{"compound": "the gas-phase reaction Y(allyl)3 → Y(allyl)2 + allyl", "method": "ωB97M(2)//PBE0-D3(BJ)", "remark": "not checked against measurements", "DH_298 (bond dissociation enthalpy) [kJ mol⁻¹]": 309.6}
{"compound": "RuAl(110) surface carrying 4.0 adsorbed nitrogen atoms per nm², with no adsorbates beforehand", "system": "1.00 nm² supercell", "method": "r2SCAN+rVV10", "remark": "r2SCAN+rVV10's magnetism here may be an artefact; this method missed its lab check on level shifts", "Φ [eV]": 5.28, "work function shift with respect to the unmodified surface [eV]": 0.44}
{"compound": "amorphous InZnO_x (In/Zn = 2/1)", "system": "O atom (bonded to 3 In and 1 Zn; to 2 In and 1 Zn without the defect; 2.87 Å from the defect) at an O vacancy (charge +2; the missing O was bonded to 3 In and 1 Zn; nearest metals Zn at 1.9 Å, In at 2.1 Å, In at 2.4 Å, In at 2.9 Å and In at 3.3 Å)", "method": "HSE06 on r2SCAN geometries", "remark": "such values missed their lab check; a learned potential made the glass; includes a lasting rearrangement of the glass; the sign means little, as η is near 1", "¹⁷O quadrupole coupling constant (C_Q) [MHz]": 2.15}
{"compound": "amorphous In-Zn oxide (In:Zn = 5:1)", "system": "In atom (bonded to 6 O at 2.11 to 2.29 Å), defect-free, quenched sample 2", "method": "r2SCAN", "remark": "such values missed their lab check, which had only other elements; a learned potential made the glass", "¹¹⁵In NQCC (C_Q) [MHz]": -144, "EFG asymmetry parameter η": 0.79}